Simulation summary

Calculations on the (100) facet of Ti2GeSi3 (space group C2) (8.5 Å thick layer) with vdW-DF-C09 yield a mean density of states in a window of roughly ±0.2 eV centred on EF of 0.479 states/eV per atom.
Calculations on the (010) facet of AgGaSSe (space group Cc) (8.2 Å thick layer) with PET-MAD-S 1.6 (machine-learned potential) yield a surface formation energy of 0.40 J m-2.
Calculations on a neutral O interstitial in Be4Se3S (space group P-43m) (64-atom cell, from the pure elements) with PBE yield a defect formation energy of -0.29 eV.
With PBE, we obtain for Pd2GeSi (space group Pmc21) a bulk modulus K of 135 GPa.
Calculations on monoclinic Fe3Se4 with PBE yield a mean density of states in a window of roughly ±0.2 eV centred on EF of 0.846 states/eV per atom, a spin polarization P close to the Fermi level of -43.63 % and a max. atomic spin moment ms of 1.781 μ_B. Measurements on it find an ordered moment of 2.27 μB (monoclinic, pseudo NiAs type, powder, for Fe, 4.2 K, Fe(2) site, 4(i), neutron diffraction).
With SevenNet-0 (machine-learned potential), we obtain for the (11-20) surface of NiGe (space group R-3m) (9.8 Å film) a surface formation energy of 0.65 J m-2.
Calculations on rhombohedral BiFeO3 (space group R3c) with WC (remark: not the ground state) yield a mean density of states in a window of roughly ±0.4 eV centred on EF of 0.521 states/eV per atom, a spin polarization P close to the Fermi level of -48.33 % and a max. atomic spin moment ms of 3.171 μ_B. When it is measured, the ordered moment is 3.75 μB (R3c, for Fe).
With LDA, we obtain for TaNbN2 (space group C2) a computed E_gap of 0.00 eV.
Calculations on a neutral Cl interstitial in LiAgCl2 (space group Pmn21) (biaxially strained by +0.5% in the (001) plane, cell of 32 atoms) with PBE yield a total magnetic moment per cell of 1 μ_B and a max. atomic spin moment ms of 0.211 μ_B.
With WC, we obtain for the (11-20) facet of MnBi (space group P63/mmc) (6.3 Å thick layer) a mean density of states in a window of roughly ±0.2 eV centred on EF of 0.514 states/eV per atom, a spin polarization P close to the Fermi level of -15.34 % and a max. atomic spin moment ms of 3.970 μ_B.
Calculations on Sr incorporated on the La sublattice in LaPd2In (space group P63/mmc) (1 out of 8) with PBEsol yield a unit-cell parameter a of 4.621 angstrom, a unit-cell edge length c of 9.260 angstrom, an average nearest-neighbor distance at the 8-coordinate dopant site of 3.137 angstrom and a change in average atomic volume of 0.287 %.
Calculations on a two-dimensional (2D) nanosheet of In2Ga2TeSe3 with r2SCAN (remark: doubtful) yield an electron affinity χ of 3.98 eV.
With PBEsol, we obtain for the (110) facet of zinc-blende CuCl (space group F-43m) (7.5 Å thick layer) a computed minimum direct energy gap of 1.412 eV. When bulk CuCl (sphalerite, F-43m) is measured, the band gap is 3.4 eV (4.2 K, direct).
With r2SCAN, we obtain for the (100) facet of HfTiMo2Si4 (space group C2/m) (12.5 Å thick layer) a WF of 3.92 eV.
Calculations on the (100) facet of In3NAs2 (space group I-4m2) (4.1 Å thick layer) with PBEsol yield an electron affinity χ of 4.44 eV.
With LDA, we obtain for the (11-20) facet of Pb5S3Te2 (space group R-3m) (4.3 Å thick layer) an electron affinity χ of 3.42 eV.